Task: estimate the r²SCAN+rVV10 result for La6BiAs4 (space group Cmcm).
Answer: states at Fermi level with spin-orbit coupling 0.42 per eV per atom

Task: estimate the DFT (r2SCAN) result for Ba2IrO6Th (space group Fm-3m).
Answer: states at Fermi level with spin-orbit coupling 0.10 per eV per atom

Q: What does DFT (r2SCAN) give for BaGa2IrMg (space group P4/mmm)?
A: The states at Fermi level with spin-orbit coupling is 0.46 per eV per atom.

Q: What does DFT (r2SCAN) give for Ba2TiIrO6 (space group Fm-3m)?
A: The states at Fermi level with spin-orbit coupling is 0.28 per eV per atom.

Q: What does DFT (r2SCAN) give for IrMn3Nb2 (space group C2)?
A: The states at Fermi level with spin-orbit coupling is 0.91 per eV per atom and the cohesive energy with spin-orbit coupling is 5.07 eV/atom.

Task: estimate the r²SCAN+U result for Bi2MnO8Te (space group C2/m).
Answer: states at Fermi level with spin-orbit coupling 0.13 per eV per atom

Task: estimate the r²SCAN+rVV10 result for Eu3PbN (space group Pm-3m).
Answer: states at Fermi level with spin-orbit coupling 2.18 per eV per atom

Q: What does r²SCAN+rVV10 give for B2 lead(II) selenide?
A: The states at Fermi level with spin-orbit coupling is 0.37 per eV per atom.